When WTiN in Pmn2_1 is calculated with LDA, the density of states within about 0.2 eV of the Fermi level is 0.495 states/eV per atom.

When Sb2S2Te in I4/mmm is calculated with revTPSS (remark: doubtful), the density of states within about 0.2 eV of the Fermi level is 0.133 states/eV per atom.